Formula  Symmetry  Theory  Result
Ba2IrAuZn6  Fm-3m  DFT (r2SCAN)  free-carrier plasma energy without interband screening 2.28 eV; energy of the lowest plasmon mode 10.70 eV; absorptance averaged over the solar spectrum in the opaque limit 58 %; visible light transmittance of a 10 nm film 28 %; mean imaginary part of the interband dielectric function from 800 to 2500 nm 10
BaMg4Pd2  P4_2/mnm  DFT (r2SCAN)  mean atomic volume 22.8 A^3/atom
HfZrNb2Ge2  I4mm  DFT (r2SCAN)  dNN(Nb–Nb) 2.73 Å; first-neighbor distance r(Zr–Ge) 2.78 Å; first-neighbor distance r(Hf–Ge) 2.79 Å
Sr3Ce2NpN6  C2/m  DFT (r2SCAN)  calculated VBM–CBM gap 0.00 eV